Calculated properties

PBEsol on r²SCAN geometries run on Cu on Pd's site in amorphous Pd80Si20, mean over sites (remark: not checked against measurements; a learned potential made the glass; sites were chosen for an easy hop of the host's atom) finished: Em into a neighbouring V_Pd = 0.26 eV
RPBE on r²SCAN geometries run on Rh at an Pd site in a-Pd80Si20, mean across local environments, one per site (remark: not checked against measurements; a learned potential made the glass; some hops end in hardly any well; other atoms move most in some hops; some hops don't start from their lowest state; sites were chosen for an easy hop of the host's atom) finished: Em into a neighbouring V_Pd = 0.26 eV
RPBE on r²SCAN geometries run on Tl at an Pd site in a-Pd78Cu6Si16, mean across local environments, one per site (remark: not checked against measurements; a learned potential made the glass; only 2 sites gave a value; sites were chosen for an easy hop of the host's atom) finished: Em into a neighbouring V_Pd = 0.22 eV